DFT results

PET-OMat-S (machine-learned potential) run on ZrTa3Al2 (Fmm2) finished: incompressibility = 149 GPa
r2SCAN50 run on sulvanite NbCu3Te4 finished: calculated smallest direct gap = 3.989 eV
HISS run on PtSrO3 (Imma, orthorhombic), -1% biaxial strain parallel to (100) finished: calculated electronic band gap = 2.1 eV
PET-OMAD-S (machine-learned potential) run on Ni4TaHfSi4 (Cmmm, orthorhombic) finished: lowest Γ-point phonon frequency excluding acoustic modes (imaginary reported as negative) = 92.04 cm⁻¹
DFT (r2SCAN) run on ZnPtGe4N4 (P4_2/mcm, tetragonal) (remark: doubtful: two programs disagree under PBEsol) finished: calculated smallest direct gap = 1.819 eV
DFT (r2SCAN) run on Sn2Cu (Fm-3m, cubic), fixed IrSn2 cell (remark: without LO-TO splitting) finished: highest optical phonon frequency at Γ = 137 cm⁻¹
DFT (PBEsol) run on PtK2As2 (Cmcm, orthorhombic) finished: formation energy per atom = -0.5 eV per atom
DFT (r2SCAN) run on ordered Mg0.2Hg0.8Te (R3m, rhombohedral) finished: theoretical density = 6.916 g/cm3, nearest-neighbor distance averaged over all atoms = 2.832 Å, unit-cell edge length a = 4.641 Å, Mg-site bond length averaged over the 4 nearest neighbours = 2.808 Å